Calculated properties

With PET-MAD-S 1.6 (machine-learned potential), we obtain for tetragonal AuNbZr₂ (P4/mmm, no. 123) a Hill shear modulus of 39.24 GPa, a VRH Young's modulus of 105.3 GPa, an elastic stiffness constant C11 of 141.7 GPa, an elastic stiffness constant C12 of 109.0 GPa, an elastic stiffness constant C13 of 87.42 GPa and an elastic stiffness constant C33 of 150.2 GPa. Calculations on ZnAl4P4S (R3m) with MACE-MPA-0 (machine-learned potential) yield a Hill shear modulus of 39.01 GPa, a VRH Young's modulus of 101.9 GPa, an elastic stiffness constant C11 of 153.1 GPa, an elastic stiffness constant C12 of 62.82 GPa, an elastic stiffness constant C13 of 48.36 GPa and an elastic stiffness constant C33 of 163.4 GPa. Calculations on orthorhombic RhRu₂YB₂ (Cmmm, no. 65) with PET-OMat-S (machine-learned potential) yield a Hill shear modulus of 107.6 GPa, a VRH Young's modulus of 275.8 GPa, a polycrystalline Poisson's ratio ν (Hill average) of 0.282, a longitudinal sound velocity vl (polycrystalline) of 6.385 km/s, a transverse wave speed cT in a polycrystalline solid of 3.520 km/s and an elastic Debye temperature θD of 493.6 K. With PET-OMAD-S (machine-learned potential), we obtain for hexagonal Nb₂AgB₆ (P6/mmm, no. 191) a Hill shear modulus of 122.1 GPa, a VRH Young's modulus of 312.6 GPa, an elastic stiffness constant C11 of 450.0 GPa, an elastic stiffness constant C12 of 130.5 GPa, an elastic stiffness constant C13 of 165.8 GPa and an elastic stiffness constant C33 of 325.9 GPa. With Stillinger-Weber (force field), we obtain for orthorhombic Zn₃Se₂Te (C222, no. 21) a Hill shear modulus of 32.66 GPa, a VRH Young's modulus of 85.32 GPa, a polycrystalline Poisson's ratio ν (Hill average) of 0.306, a longitudinal sound velocity vl (polycrystalline) of 4.660 km/s, a transverse wave speed cT in a polycrystalline solid of 2.462 km/s and an elastic Debye temperature θD of 281.2 K. Calculations on monoclinic Hg₃Cd₃Se₂TeS₃ (Cm, no. 8) with Stillinger-Weber (force field) yield a Hill shear modulus of 25.66 GPa, a VRH Young's modulus of 66.85 GPa, a highest zone-center phonon frequency of the computed cell of 350.4 cm-1, a mixing energy relative to Cd₃Hg₃Se₂Te₄ and Cd₃Hg₃Se₂S₄ in the Cm structure of 15.25 meV atom⁻¹, a polycrystalline Poisson's ratio ν (Hill average) of 0.303 and a longitudinal sound velocity vl (polycrystalline) of 3.678 km/s. Calculations on hexagonal PtIrLa (P6̄m2, no. 187) with PET-OMat-S (machine-learned potential) yield a Hill shear modulus of 35.82 GPa, a VRH Young's modulus of 98.38 GPa, an elastic stiffness constant C11 of 241.8 GPa, an elastic stiffness constant C12 of 168.4 GPa, an elastic stiffness constant C13 of 64.87 GPa and an elastic stiffness constant C33 of 158.8 GPa. Calculations on orthorhombic ScOF (Pnma, no. 62) with DFT-PBEsol yield a Hill shear modulus of 68.77 GPa, a VRH Young's modulus of 177.4 GPa, a polycrystalline Poisson's ratio ν (Hill average) of 0.290, a longitudinal sound velocity vl (polycrystalline) of 7.618 km/s and a transverse wave speed cT in a polycrystalline solid of 4.144 km/s. Calculations on rhombohedral HfY₂MgO₆ (R3̄, no. 148) with MACE-MPA-0 (machine-learned potential) yield a Hill shear modulus of 63.09 GPa, a VRH Young's modulus of 156.5 GPa, an elastic stiffness constant C11 of 285.7 GPa, an elastic stiffness constant C12 of 114.5 GPa, an elastic stiffness constant C13 of 32.91 GPa and an elastic stiffness constant C33 of 109.4 GPa. Calculations on trigonal Nb₃TiC₂P₂ (P3m1, no. 156) with PET-MAD-S 1.6 (machine-learned potential) yield a Hill shear modulus of 126.2 GPa, a VRH Young's modulus of 312.4 GPa, an elastic stiffness constant C11 of 324.7 GPa, an elastic stiffness constant C12 of 118.2 GPa, an elastic stiffness constant C13 of 134.7 GPa and an elastic stiffness constant C33 of 372.0 GPa. Calculations on Ba2Li3Al (Cm) with DFT-PBEsol yield a Hill shear modulus of 7.52 GPa, a VRH Young's modulus of 19.35 GPa, a polycrystalline Poisson's ratio ν (Hill average) of 0.287, a longitudinal sound velocity vl (polycrystalline) of 2.952 km/s, a transverse wave speed cT in a polycrystalline solid of 1.613 km/s and an elastic Debye temperature θD of 170.7 K. With DFT-PBEsol, we obtain for In8PAs7 (R3m) a Hill shear modulus of 26.97 GPa, a VRH Young's modulus of 69.86 GPa, an elastic stiffness constant C11 of 98.64 GPa, an elastic stiffness constant C12 of 39.14 GPa, an elastic stiffness constant C13 of 32.79 GPa and an elastic stiffness constant C33 of 105.1 GPa. Calculations on monoclinic Sn₂ZnPbSe₄ (C2/m, no. 12) with DFT-PBEsol yield a Hill shear modulus of 16.86 GPa, a VRH Young's modulus of 45.27 GPa, a polycrystalline Poisson's ratio ν (Hill average) of 0.343, a longitudinal sound velocity vl (polycrystalline) of 3.199 km/s, a transverse wave speed cT in a polycrystalline solid of 1.565 km/s and an elastic Debye temperature θD of 179.2 K. With DFT-PBEsol, we obtain for CsKAuBi (Ama2) a Hill shear modulus of 5.16 GPa, a VRH Young's modulus of 13.83 GPa, a highest zone-center phonon frequency of the computed cell of 150.8 cm-1, a mixing energy relative to Cs₂AuBi and K₂AuBi in the Cmcm structure of 13.05 meV atom⁻¹, a polycrystalline Poisson's ratio ν (Hill average) of 0.340 and a longitudinal sound velocity vl (polycrystalline) of 1.854 km/s. Calculations on MgZn5S5Se (P3m1) with PET-MAD-S 1.6 (machine-learned potential) yield a Hill shear modulus of 30.20 GPa, a VRH Young's modulus of 79.11 GPa, an elastic stiffness constant C11 of 112.5 GPa, an elastic stiffness constant C12 of 52.63 GPa, an elastic stiffness constant C13 of 40.92 GPa and an elastic stiffness constant C33 of 129.2 GPa. With MACE-MPA-0 (machine-learned potential), we obtain for trigonal InNbTaC (P3̄m1, no. 164) a Hill shear modulus of 82.99 GPa, a VRH Young's modulus of 213.8 GPa, an elastic stiffness constant C11 of 294.0 GPa, an elastic stiffness constant C12 of 107.4 GPa, an elastic stiffness constant C13 of 109.5 GPa and an elastic stiffness constant C33 of 270.8 GPa. Calculations on tetragonal ordered ZnS₀.₂Se₀.₈ (I4̄, no. 82) with Stillinger-Weber (force field) yield a Hill shear modulus of 30.35 GPa, a VRH Young's modulus of 79.89 GPa, an elastic stiffness constant C11 of 109.1 GPa, an elastic stiffness constant C12 of 52.59 GPa, an elastic stiffness constant C13 of 55.84 GPa and an elastic stiffness constant C33 of 104.5 GPa. With PET-MAD-S 1.6 (machine-learned potential), we obtain for trigonal ordered Sn₀.₀₆₂₅Ge₀.₇₅Si₀.₁₈₇₅ (P3m1, no. 156) a Hill shear modulus of 38.28 GPa, a VRH Young's modulus of 95.94 GPa, an elastic stiffness constant C11 of 118.8 GPa, an elastic stiffness constant C12 of 41.81 GPa, an elastic stiffness constant C13 of 30.90 GPa and an elastic stiffness constant C33 of 138.4 GPa. With PET-OMat-S (machine-learned potential), we obtain for orthorhombic Ga₃PdMg₂ (Pmm2, no. 25) a Hill shear modulus of 18.50 GPa, a VRH Young's modulus of 50.66 GPa, a polycrystalline Poisson's ratio ν (Hill average) of 0.369, a longitudinal sound velocity vl (polycrystalline) of 3.990 km/s, a transverse wave speed cT in a polycrystalline solid of 1.816 km/s and an elastic Debye temperature θD of 232.7 K. With DFT-PBEsol, we obtain for Sr2ZnAsBi (P21/m) a Hill shear modulus of 16.83 GPa, a VRH Young's modulus of 42.83 GPa, a polycrystalline Poisson's ratio ν (Hill average) of 0.272, a longitudinal sound velocity vl (polycrystalline) of 3.090 km/s, a transverse wave speed cT in a polycrystalline solid of 1.728 km/s and an elastic Debye temperature θD of 182.5 K. With PET-OMAD-S (machine-learned potential), we obtain for monoclinic CSi₅ (P2/m, no. 10) a Hill shear modulus of 62.02 GPa, a VRH Young's modulus of 155.6 GPa, a polycrystalline Poisson's ratio ν (Hill average) of 0.255, an empirically estimated Vickers hardness of 9.365 GPa, a longitudinal sound velocity vl (polycrystalline) of 8.538 km/s and a transverse wave speed cT in a polycrystalline solid of 4.899 km/s. Calculations on tetragonal InZnTiHf (P4mm, no. 99) with PET-OMAD-S (machine-learned potential) yield a Hill shear modulus of 48.92 GPa, a VRH Young's modulus of 127.5 GPa, an elastic stiffness constant C11 of 157.5 GPa, an elastic stiffness constant C12 of 77.09 GPa, an elastic stiffness constant C13 of 89.99 GPa and an elastic stiffness constant C33 of 141.1 GPa. Calculations on tetragonal Ni₂NbSi₂ (I4/mmm, no. 139) with PET-OMat-S (machine-learned potential) yield a Hill shear modulus of 76.69 GPa, a VRH Young's modulus of 202.8 GPa, an elastic stiffness constant C11 of 254.7 GPa, an elastic stiffness constant C12 of 150.6 GPa, an elastic stiffness constant C13 of 154.4 GPa and an elastic stiffness constant C33 of 282.8 GPa. Calculations on tetragonal Mn₃Nb₂Ta (P4/mmm, no. 123) with PET-OMat-S (machine-learned potential) yield a Hill shear modulus of 94.28 GPa, a VRH Young's modulus of 246.8 GPa, an elastic stiffness constant C11 of 402.1 GPa, an elastic stiffness constant C12 of 122.7 GPa, an elastic stiffness constant C13 of 122.4 GPa and an elastic stiffness constant C33 of 400.2 GPa.